Simulation summary

r²SCAN+U run on Mn4 O14 Rh3 (P42/mnm) finished: mean atomic volume = 9.8 Å3/atom
DFT-r2SCAN run on In5Mo2S4 (R-3m) finished: mass per unit volume = 5.98 g/cm³, energy above the lowest-energy combination of other phases = 37 meV per atom, cohesive energy of the solid = 3.70 eV per atom, D(EF) = 0.31 per eV per atom
DFT-r2SCAN run on Ag2 Al2 S1 Se3 (C2) finished: mass per unit volume = 4.72 g/cm³, energy above the lowest-energy combination of other phases = 3 meV per atom, cohesive energy of the solid = 3.71 eV per atom
DFT-r2SCAN run on C1 S2 Ta1 V1 (Pnma) finished: formation energy per atom = -0.95 eV per atom
DFT-HSE06 run on Be1 Ir1 Sb1 Te2 (Pca21) finished: computed band gap = 1.62 eV
r²SCAN, from the optical spectrum run on Ba6 Bi7 O21 (R-3) finished: plasma frequency ωp of the free electrons = 3.21 eV
r²SCAN+rVV10 run on Hg2 Pt1 (P-3m1), (0001)-oriented surface finished: specific surface energy = 0.52 J m⁻²
r²SCAN+rVV10 run on PtSnTe (Pca21), (010) surface finished: work function = 5.03 eV
DFT-HSE06 run on cubic LaAlO3 (Pm-3m) finished: net magnetic moment μ = 0.00 μB/atom
DFT-r2SCAN run on Al3 Co1 Cu1 (P4/nmm) finished: mass per unit volume = 4.84 g/cm³, energy above the lowest-energy combination of other phases = 33 meV per atom, cohesive energy of the solid = 4.22 eV per atom, D(EF) = 0.27 per eV per atom
perturbation theory (r²SCAN+U) run on Cu2 Hg1 O2 (P41212), temperature: 600, bands: hse06, carriers: holes, doping: 19 finished: electronic dielectric constant supplied to AMSET = 7.1
AMSET, without screening, in r²SCAN with spin-orbit coupling run on Cu1 Hf1 S3 Tl1 (Cmcm), temperature: 900, carriers: electrons, doping: 19 finished: electron mobility at 900 K (AMSET) = 3 cm²/(V s), AMSET-predicted Seebeck coefficient α at 900 K for 10¹⁹ cm⁻³ electron doping = -555 μV/K, AMSET power factor at 900 K and optimal electron doping = 13.4 μW/(cm K²)